Computed values

When tetragonal Hf<sub>3</sub>Te<sub>2</sub> (I4/mmm) (r2SCAN-relaxed structure) is calculated with LAK + Boltzmann transport with a constant relaxation time (remark: the same calculation in r2SCAN missed its lab check on Hall coefficients for a constant mean free path; without dispersion, so weakly bound layers or chains may lie too far apart; so anisotropic that a polycrystal's value can lie far from the mean), the ordinary weak-field Hall coefficient at 295 K (negative if electron-like) (field along a) is 7.82 ×10⁻¹⁰ m³/C, the ordinary weak-field Hall coefficient at 295 K (negative if electron-like) (field along c) is -2.97 ×10⁻¹⁰ m³/C and the ordinary weak-field Hall coefficient at 295 K (negative if electron-like) (averaged over directions) is 4.22 ×10⁻¹⁰ m³/C. When orthorhombic VCoB<sub>3</sub> (Cmcm) (r2SCAN-relaxed structure, c < a < b) is calculated with PBEsol + Boltzmann transport with a constant mean free path (remark: the same calculation in r2SCAN missed its lab check; the mean Hall coefficient's sign depends on the scattering that is assumed; so anisotropic that a polycrystal's value can lie far from the mean), the ordinary weak-field Hall coefficient at 295 K (negative if electron-like) (field along a) is -1.16 ×10⁻¹⁰ m³/C, the ordinary weak-field Hall coefficient at 295 K (negative if electron-like) (field along b) is -2.13 ×10⁻¹⁰ m³/C, the ordinary weak-field Hall coefficient at 295 K (negative if electron-like) (field along c) is 1.55 ×10⁻¹⁰ m³/C and the ordinary weak-field Hall coefficient at 295 K (negative if electron-like) (averaged over directions) is -0.577 ×10⁻¹⁰ m³/C. When orthorhombic NbRh (Pmma) (r2SCAN-relaxed structure, b < c < a) is calculated with r2SCAN + Boltzmann transport with a constant mean free path (remark: this method missed its lab check), the ordinary weak-field Hall coefficient at 295 K (negative if electron-like) (field along a) is 0.101 ×10⁻¹⁰ m³/C, the ordinary weak-field Hall coefficient at 295 K (negative if electron-like) (field along b) is 2.06 ×10⁻¹⁰ m³/C, the ordinary weak-field Hall coefficient at 295 K (negative if electron-like) (field along c) is 1.06 ×10⁻¹⁰ m³/C and the ordinary weak-field Hall coefficient at 295 K (negative if electron-like) (averaged over directions) is 1.07 ×10⁻¹⁰ m³/C. We ran PBEsol + Boltzmann transport with a constant relaxation time on hexagonal NiPdSi (P-62m) (r2SCAN-relaxed structure) (remark: the same calculation in r2SCAN missed its lab check on Hall coefficients for a constant mean free path; the mean Hall coefficient's sign depends on the scattering that is assumed) and found that its ordinary weak-field Hall coefficient at 295 K (negative if electron-like) (field along a) is 3.06 ×10⁻¹⁰ m³/C, its ordinary weak-field Hall coefficient at 295 K (negative if electron-like) (field along c) is -9.85 ×10⁻¹⁰ m³/C and its ordinary weak-field Hall coefficient at 295 K (negative if electron-like) (averaged over directions) is -1.24 ×10⁻¹⁰ m³/C. When orthorhombic MoP<sub>2</sub> (Cmc2<sub>1</sub>) (r²SCAN meta-GGA geometry, axes labelled b, c, a from longest to shortest) is calculated with PBEsol + Boltzmann transport with a constant relaxation time (remark: the same calculation in r2SCAN missed its lab check on Hall coefficients for a constant mean free path; a component's sign depends on the scattering that is assumed; so anisotropic that a polycrystal's value can lie far from the mean), the ordinary weak-field Hall coefficient at 295 K (negative if electron-like) (field along a) is -27.1 ×10⁻¹⁰ m³/C, the ordinary weak-field Hall coefficient at 295 K (negative if electron-like) (field along b) is -6.07 ×10⁻¹⁰ m³/C, the ordinary weak-field Hall coefficient at 295 K (negative if electron-like) (field along c) is -26.0 ×10⁻¹⁰ m³/C and the ordinary weak-field Hall coefficient at 295 K (negative if electron-like) (averaged over directions) is -19.7 ×10⁻¹⁰ m³/C. When monoclinic BaAu<sub>2</sub>Sb<sub>2</sub> (P2<sub>1</sub>/m) (r2SCAN-optimized geometry with lattice parameters b < a < c) is calculated with PBEsol + Boltzmann transport with a constant relaxation time (remark: the same calculation in r2SCAN missed its lab check on Hall coefficients for a constant mean free path; without dispersion, so weakly bound layers or chains may lie too far apart; so anisotropic that a polycrystal's value can lie far from the mean), the ordinary weak-field Hall coefficient at 295 K (negative if electron-like) (averaged over directions) is 4.00 ×10⁻¹⁰ m³/C. When LiYGa4 (P-6m2) (r2SCAN structure) is calculated with PBEsol + Boltzmann transport with a constant relaxation time (remark: the same calculation in r2SCAN missed its lab check on Hall coefficients for a constant mean free path; the mean Hall coefficient's sign depends on the scattering that is assumed), the ordinary weak-field Hall coefficient at 295 K (negative if electron-like) (field along a) is -8.80 ×10⁻¹⁰ m³/C, the ordinary weak-field Hall coefficient at 295 K (negative if electron-like) (field along c) is 45.9 ×10⁻¹⁰ m³/C and the ordinary weak-field Hall coefficient at 295 K (negative if electron-like) (averaged over directions) is 9.43 ×10⁻¹⁰ m³/C. When LuNi2 Laves phase (Fd-3m) (r2SCAN structure) is calculated with r2SCAN + Boltzmann transport with a constant mean free path (remark: this method missed its lab check; the bands' parts of the mean Hall coefficient nearly cancel, so unequal scattering could change even its sign), the ordinary weak-field Hall coefficient at 295 K (negative if electron-like) is 1.15 ×10⁻¹⁰ m³/C.